First-principles data

At the ωB97M-V/SMD//B3LYP-D4 level, the first intermediate in the aqueous cleavage of the Si-Sn bond of SiH3-SnH3 (a cluster model of SiGeSn) by HF2⁻ (3 further explicit waters, etchant at 1 mol/L, associative path; at this point: adduct) shows a WBI(Si–Sn_leaving) of 0.44, a q_IAO(central Si) of 0.88 e, an IAO partial charge of the leaving tin atom of -0.03 e and a Wiberg bond index (WBI) for the new Si-F bond of 0.46. According to ωB97M-V/SMD//B3LYP-D4, the first activated complex in the rupture of the Si-Sn bond of the SiGeSn model cluster SiH2(OH)-SnH3 by the F⁻ anion in aqueous medium (3 further explicit waters, etchant at 1 mol/L, direct path with no adduct; at this point: Si-F forms and Si-Sn breaks) has a WBI(Si–Sn_leaving) of 0.90, a q_IAO(central Si) of 0.89 e, an IAO partial charge of the leaving tin atom of 0.39 e and a forming-bond Si–F Wiberg index of 0.14.